Computed values

Q: What does PBEsol give for Zr2VAl3 (R-3m)?
A: The C13 is 75.78 GPa, the C33 is 245.0 GPa, the C44 is 89.73 GPa, the largest local spin magnetic moment μ_spin is 0.150 μB, the ν_VRH is 0.228 and the speed of sound (longitudinal, polycrystalline) is 6.900 km/s.